Crystal, Symmetry, Case, measured, Functional, Calculated E_gap [eV]
B2 ScRh, -, "(110) surface, 6.8 Å film", "bulk ScRh (CsCl type, Pm-3m): band gap = 0 eV (a metal, no gap)", PBEsol, 0.00
Si (silicon), "C2/m, #12", "(001) surface, 11.0 Å film, hydrogen-capped", "bulk Si (phase not stated): band gap = 1.1 eV (indirect, bulk)", HSE06@PBE, 1.77
greenockite (cadmium sulfide), -, "(11-20) surface, 12.4 Å film", "bulk CdS (wurtzite, P63mc): band gap = 2.42 eV (at Γ)", GLLB-SC, 3.17
ZrSiC2, "P3m1, #156", -, -, HSE06@PBE, 1.91
AlB2N3, Cmc21, -, -, GW (G0W0@PBE), 6.47
PdNi, -, "(100) film, about 13 Å thick ({111} on the underlying cubic axes), with Cu for the outermost Pd", -, PBEsol, 0.00
PtNiGeSi, "P2_1/m, #11", "(010) surface, 7.1 Å film", -, r²SCAN, 0.00
In4Al3GaS3Se5, "Pm, #6", -, -, PBE+D3(BJ), 1.09